Computed values

Within HSE06, EuCuTeF (P4/nmm, No. 129) is found to have a theoretical least direct gap of 2.24 eV.
Within r2SCAN+rVV10, PrAlO3 (R-3c) is found to have a density of 6.73 g/cm³ and an energy above competing phases of -122 meV/atom.
Within r2SCAN, wurtzite-stannite Cu2CdSiS4 is found to have a density of 4.30 g/cm³, an energy above competing phases of -17 meV/atom and a cohesive energy of 3.81 eV/atom. In experiments on it, the density is 4.2621 g/cm³ (low-temperature, orthorhombic, X-ray density).
CuCdAlTe3 (C2221, No. 20) (temperature: 300) was studied in r2SCAN, where its lattice thermal conductivity along c at 300 K by the Boltzmann equation in r2SCAN equals 4.94 W/(m K).
Within r2SCAN, BaY6Mg2O12 (P-6, No. 174) is found to have a density of 5.18 g/cm³, an energy above competing phases of 183 meV/atom and a cohesive energy of 6.48 eV/atom.
Ba3Nb2O7 (I4/mmm, No. 139) was studied in Boltzmann equation in r2SCAN, where its share of the lattice thermal conductivity that is tunnelling between modes at 300 K by the Boltzmann equation in r2SCAN equals 3.95 % and its mean width of the phonons, as a share of their frequency, in r2SCAN at 300 K equals 1.7 %.
rock-salt HgTe (Fm-3m, No. 225) was studied in r2SCAN+rVV10, from the optical spectrum, where its plasma energy of the free electrons equals 6.38 eV.
The (01-12) surface of Y2N (P-3m1) was studied in r2SCAN+rVV10, where its work function equals 2.70 eV.
Within r2SCAN, RaNb2O6 (C2221, No. 20) is found to have a magnetic moment of 0.00 μB/atom.
Within r2SCAN, PbY2Si2Se8 (Cc, No. 9) is found to have an electronic permittivity of 7.40.
NiAuBi2 (P-3m1, No. 164) was studied in the Boltzmann equation for a metal (on r2SCAN's electron-phonon coupling, with PBEsol's spin-orbit correction), where its mean free path of electrons at 300 K in r2SCAN, with any correction for spin-orbit coupling equals 7.4 nm, its phonon-limited resistivity at 300 K in r2SCAN, with any correction for spin-orbit coupling equals 20.64 μΩ cm, its resistivity at 300 K of a square wire 8 nm wide in r2SCAN, with any correction for spin-orbit coupling equals 30.0 μΩ cm, its Drude lifetime of the electrons at 300 K equals 9.6 fs, its ratio of the highest to the lowest resistivity by direction in r2SCAN, with any correction for spin-orbit coupling equals 2.12 and its phonon-limited resistivity at 300 K along the best direction in r2SCAN, with any correction for spin-orbit coupling equals 17.00 μΩ cm.
MgRu2P (Cmcm, No. 63) (NM calculation) was studied in r2SCAN, where its density equals 7.65 g/cm³, its cohesive energy equals 4.90 eV/atom and its states at Fermi level equals 0.431 per eV per atom.
Within r2SCAN+rVV10, the (102) Zn3MnS4 surface (I-42m, No. 121) is found to have an ionization potential of 6.03 eV.
Within r2SCAN, GdZn2 (Fd-3m, No. 227) is found to have a volume of 19.1 Å³/atom.
Within G0W0 from r2SCAN, before the exciton, Zn(N3)2 (C2) is found to have a theoretical band gap by G0W0, before the exciton of 6.70 eV.
Zr2Co2Zn (Immm, No. 71) was studied in r2SCAN+rVV10, from the Fermi surface, where its mean plasma frequency equals 3.22 eV.